DFT results

WC/HfO2/SiO2 stack (t_HfO2 = 2.4 nm, t_SiO2 = 0.7 nm) with 1 cap-plane Sc and 3 oxygen-plane N atoms
functional: PBEsol rigid separation
interfacial separation energy: 7.66 J m⁻²

Ti on MgS-capped GaAs(110) (cap thickness: 2 atomic layers)
functional: PBEsol
interfacial separation energy: 1.29 J m⁻²

type-A NiSi2 on silicon with cobalt first at the interface and a substrate doping of 3 × 10²⁰ cm⁻³
functional: our DFT code (PBE)
interfacial separation energy: 2.35 J m⁻²
depth of the Fermi energy within the bands of the slab itself: 0.00 eV
log10 of ρ_c for the p-type contact: -8.69 Ω cm²

TaC on 2.5 nm HfO2 and 0.5 nm SiO2, oxygen plane with 3 N
functional: PBE
interfacial separation energy: 6.47 J m⁻²

Cu Σ5(310) with Ti
functional: VASP (PBEsol)
interfacial separation energy: 3.60 J m⁻²
GB segregation energy: -0.941 eV per solute
E_seg of the least bound solute: -0.941 eV

TiN on 1.8 nm HfO2 and 0.78 nm SiO2, cap plane with 1 Y
functional: PBEsol
interfacial separation energy: 4.74 J m⁻²

Zr3Si5 on silicon doped at 3 × 10²⁰ cm⁻³ with aluminum occupying 1/3 of the sites in plane 1
functional: our DFT code (PBE)
interfacial separation energy: 2.46 J m⁻²
depth of the Fermi energy within the bands of the slab itself: 0.00 eV
log₁₀ of the contact resistivity for n-type doping: -9.34 Ω cm²
log10 of ρ_c for the p-type contact: -8.54 Ω cm²

ruthenium (10-11) twin interface containing beryllium and silicon solutes
functional: VASP (PBEsol)
interfacial separation energy: 5.67 J m⁻²
GB embrittlement potency: 0.474 eV per solute
grain boundary excess length: 0.798 Å